formula	space group	system	lab value	functional	remark	formation energy [eV per atom]
LaYSbP	R3m	-	-	MS0	-	-1.48
CoPdSi₄	P4/mmm, #123	-	-	PBEsol	-	-0.46
ReTe₂	P6₃/mmc, #194	-	-	LDA	doubtful: it includes the strain energy of another functional's geometry	0.20
Zr₄PtIn₃	P4/mmm, #123	-	-	PBEsol	-	-0.53
ScAu₆Zn	C2/m, #12	ordered C2/m structure	-	PBEsol	-	-0.33
C₂₄H₁₅F₆O₈PTe₈	P1̄, #2	-	-	r2SCAN+D3(BJ)	-	-0.37
Co2NiCuAl4	Pmm2	-	-	PBEsol	-	-0.53
Mn₃FeNi₁₂	Im3̄m, #229	-	-	MACE-MPA-0 (machine-learned potential)	-	-0.12
KMg₂Zn₂Bi₃	R3̄m, #166	-	-	r2SCAN	-	-0.28
LaBi	Pm-3m	-	LaBi (NaCl type, Fm-3m): formation enthalpy -53 kcal/mol	RPA@r2SCAN	-	-0.87
USb	P6₃/mmc, #194	initial structure: NiAs type	USb (Fm-3m): formation enthalpy -138.5 kJ/mol (298.15 K, direct reaction calorimetry)	PET-OMat-S (machine-learned potential)	-	-0.08
IrAu7	Fm-3m	-	-	r2SCAN	-	0.17
Rb2LiAsF6	Fm-3m	-	-	PBEsol	-	-2.56
Pd3Sn	Fm-3m	-	-	HSE06	-	-0.65
C₄H₆S	C2/c, #15	-	-	vdW-DF-cx	doubtful: it includes the strain energy of another functional's geometry	0.08
BaP₃	P2₁/c, #14	-	-	SevenNet-0 (machine-learned potential)	-	-0.71
BaCu2O3	Cmmm	-	-	r2SCAN	-	-1.49
Au₂Cu₃	R3̄m, #166	-	-	PBEsol	-	0.04
Co₉CuSn₂	P3̄m1, #164	-	-	HSE06	doubtful	-0.08
Hf₂Co₆C	Fm3̄m, #225	moments aligned ferromagnetically	-	HSE06	doubtful: it includes the strain energy of another functional's geometry	-0.08
LiGe₂As₃	Imm2, #44	-	-	HSE06	-	-0.20
ZnCd₃SeTe₃	R3m, #160	-	-	PET-OMAD-S (machine-learned potential)	-	-0.39
PbAg₂C₂O₆	P3̄, #147	-	-	SCAN	doubtful: it includes the strain energy of another functional's geometry	-1.10
MgAg₂MoSe₄	I4̄, #82	-	-	AM05	not the ground state	-0.25
Sc₄RuCo₃	P4/mmm, #123	-	-	SevenNet-l3i5 (machine-learned potential)	-	-0.45
V₂Pt₂Se₅Te₃	P3m1, #156	moments aligned ferromagnetically	-	rev-vdW-DF2	-	-0.40
Sn2CuO3	P21/m	-	-	vdW-DF-C09	doubtful: it includes the strain energy of another functional's geometry	-1.08
Ca4GaTaO8	Cmmm	-	-	MACE-MPA-0 (machine-learned potential)	-	-2.90
Ti5Mo2	I4/mmm	-	-	SevenNet-l3i5 (machine-learned potential)	doubtful: it relaxed to a cell whose proportions differ from the given one's by over 8%	-0.06
K₃Nb₂S₁₁	C2/c, #15	-	-	PET-OMAD-S (machine-learned potential)	-	-0.88
NiPtCuAl₃	Pmm2, #25	-	-	RPA@r2SCAN	-	-0.27
Hf₄N₂AsS	P6̄m2, #187	-	-	r2SCAN	-	-1.59